First-principles data

Crystal, Symmetry, Case, Functional, Result
Y2Sc4SiS5, C2/m, "wavelength: 555, thickness: 200", PBEsol, minimum plasma energy over polarizations 4.47 eV; second-largest principal plasma energy ħω_p as a fraction of the largest 1; reflectivity R(λ = 555 nm) 35 %; localized surface plasmon resonance quality factor −ε1/ε2 at 555 nm 0.00; CIE 1976 lightness (L*) 65; CIELAB a* -4
monoclinic Lu5N8TiZr2, C2/m, -, r2SCAN, minimum plasma energy over polarizations 5.16 eV; second-largest principal plasma energy ħω_p as a fraction of the largest 1; planar-surface αs 49 %; light transmittance τv of a layer of thickness 200 nm under daylight illumination 10 %; localized surface plasmon resonance quality factor −ε1/ε2 at 555 nm 0.00; reflectivity R(λ = 555 nm) 10 %
cubic O3SrV, -, -, r2SCAN, minimum plasma energy over polarizations 3.26 eV; second-largest principal plasma energy ħω_p as a fraction of the largest 1; planar-surface αs 67 %; light transmittance τv of a layer of thickness 200 nm under daylight illumination 52 %; localized surface plasmon resonance quality factor −ε1/ε2 at 555 nm 0.00; reflectivity R(λ = 555 nm) 15 %
rhombohedral PTe2Zr2, R-3m, -, r²SCAN+D4, minimum plasma energy over polarizations 1.76 eV; second-largest principal plasma energy ħω_p as a fraction of the largest 1; planar-surface αs 57 %; localized surface plasmon resonance quality factor −ε1/ε2 at 633 nm 0.00; reflectivity R(λ = 633 nm) 38 %; difference in reflectivity between polarization directions at a wavelength of 633 nm 14 points
orthorhombic Hf2MgN4Y, Imma, -, r2SCAN, minimum plasma energy over polarizations 4.51 eV; second-largest principal plasma energy ħω_p as a fraction of the largest 0.97; planar-surface αs 51 %; light transmittance τv of a layer of thickness 10 nm under daylight illumination 93 %; localized surface plasmon resonance quality factor −ε1/ε2 at 633 nm 0.00; reflectivity R(λ = 633 nm) 5 %
trigonal Al33Au10Ga2N35, P3m1, "wavelength: 555, thickness: 200", r2SCAN, minimum plasma energy over polarizations 0.00 eV; second-largest principal plasma energy ħω_p as a fraction of the largest 1; reflectivity R(λ = 555 nm) 8 %; localized surface plasmon resonance quality factor −ε1/ε2 at 555 nm 0.00; CIE 1976 lightness (L*) 36; CIELAB a* 3
orthorhombic MgS8SrTm5, Immm, -, r2SCAN, minimum plasma energy over polarizations 3.93 eV; second-largest principal plasma energy ħω_p as a fraction of the largest 0.95; planar-surface αs 53 %; light transmittance τv of a layer of thickness 200 nm under daylight illumination 12 %; localized surface plasmon resonance quality factor −ε1/ε2 at 555 nm 0.00; reflectivity R(λ = 555 nm) 7 %
NaLiY3Te2Se3, R3m, -, r²SCAN+rVV10, minimum plasma energy over polarizations 0.16 eV; second-largest principal plasma energy ħω_p as a fraction of the largest 1; planar-surface αs 73 %; light transmittance τv of a layer of thickness 10 nm under daylight illumination 76 %; localized surface plasmon resonance quality factor −ε1/ε2 at 633 nm 0.00; reflectivity R(λ = 633 nm) 34 %